Computed values

Compound, System, Theory, Remark, "Core-level C 1s binding-energy shift (relative to C bonded to 3 H and C in gaseous HNEt2, after adding the adsorbate-free surface's work function) [eV]"
Ir(111) (clean surface), "C atom (bonded to 3 H and C; one of 2 alike) of intact adsorbed HNEt2, coverage 0.98 per nm²", RPBE ΔSCF on r2SCAN+rVV10 geometries, not checked against measurements, -0.64